Simulation summary

barium copper manganese sulfide BaCuMnS3 in #11 by SevenNet-0 (machine-learned potential) => E_f -0.98 eV/atom
Pt6PbAl intermetallic in #123 by r2SCAN => E_f -0.43 eV/atom
barium gallium germanide Ba3Ga2Ge2 in #71 by r2SCAN => E_f -0.68 eV/atom
Ag2Al2S3Te in C2 by SCAN (remark: doubtful: it includes the strain energy of another functional's geometry) => E_f -0.77 eV/atom
trirutile zinc tantalate by MACE-MPA-0 (machine-learned potential) => E_f -2.71 eV/atom
SrPd5 intermetallic in #216 by PBEsol => E_f -0.22 eV/atom
SnSb2O6 in #15 by r2SCAN+rVV10 => E_f -1.58 eV/atom
hexagonal perovskite cesium vanadium trichloride by PBEsol (remark: doubtful) => E_f -1.60 eV/atom